Calculated properties

formula  symmetry  case  functional  remark  result
YInF6  P4/mmm  +1.5% biaxial strain in the (110) plane  DFT-r2SCAN  -  calculated direct gap E_g,dir 5.659 eV
NbWSi2  R-3m  -  PET-OMat-S (machine-learned potential)  -  isotropic shear modulus μ (Hill approximation) 63.50 GPa; VRH-averaged elastic modulus E 168.3 GPa; single-crystal elastic constant C11 248.2 GPa; single-crystal elastic constant C12 103.2 GPa; single-crystal elastic constant C13 139.2 GPa; single-crystal elastic constant C33 188.5 GPa
RbBr  Fm-3m  lattice fixed to that of KBr  PBE+D3(BJ)+SOC  -  harmonic mean of the directional hole effective masses 1.194 m0
CuSbTe2  R3m  -  PET-OMat-S (machine-learned potential)  without LO-TO splitting  top zone-centre optical mode 180 cm-1